1. AlTlAs2 in P4/mmm, at 1.5 GPa: r²SCAN (remark: doubtful) density of states within about 0.2 eV of the Fermi energy 0.371 states/eV per atom
2. Bi2SnPb in R3m, at 6 GPa: GGA-PBE density of states within about 0.2 eV of the Fermi energy 0.527 states/eV per atom